{"formula": "BAlNSb", "sg": "Pmm2", "xc": "PBE", "remark": "doubtful: it includes the strain energy of another functional's geometry", "ΔH_f [eV per atom]": 0.04}